Calculated properties

## amorphous In-Ga-Zn oxide (In:Ga:Zn = 1:3:2), O atom (bonded to 2 Ga and 1 Zn; 3.17 Å from the defect) at interstitial H (charge +1; as a hydroxyl; nearest metals Zn at 2.4 Å, Ga at 2.4 Å, In at 2.7 Å, Zn at 3.1 Å and In at 3.1 Å)
DFT (r2SCAN) results
remark: such values missed their lab check; a learned potential made the glass
¹⁷O quadrupolar coupling constant C_Q: 5.14 MHz
EFG asymmetry parameter η: 0.44

## adsorbate-free Mo (110) facet, C atom (bonded to 3 H and C) of intact adsorbed EtI, θ = 0.89 nm⁻²
RPBE ΔSCF on r2SCAN+rVV10 geometries results
remark: not checked against measurements; at best metastable, as a reacted form is lower
core-level C 1s binding-energy shift (relative to C bonded to 3 H and C in gaseous EtI, after adding the adsorbate-free surface's work function): -1.92 eV

## amorphous indium gallium oxide with an atomic In:Ga ratio of 3:1, In atom (bonded to 5 O; to 6 O without the defect; 3.89 Å from the defect) at an O vacancy holding one H (charge +1; as H on metal; the missing O was bonded to 3 In and 1 Ga; nearest metals In at 2.1 Å, In at 2.4 Å, In at 2.5 Å, Ga at 3.2 Å and Ga at 3.4 Å)
DFT (r2SCAN) results
remark: such values missed their lab check, which had only other elements; a learned potential made the glass; includes a lasting rearrangement of the glass
indium-115 quadrupolar coupling C_Q: -130 MHz
EFG asymmetry parameter η: 0.78

## ordinary Si-Si bond near the interface between SiO2 and Si(001) (model 3), 1.6 Å into the Si from interface 1, at a site bonded to 1 O + 3 Si, Fermi level at the VBM of Si
hybrid DFT (HSE06) results
remark: one site in one model; not checked against measurements
formation energy for charge +2 with the neutral as-built site as zero: 1.11 eV
formation energy for charge +1 with the neutral as-built site as zero: 1.00 eV
formation energy for charge 0 with the neutral as-built site as zero: 0.00 eV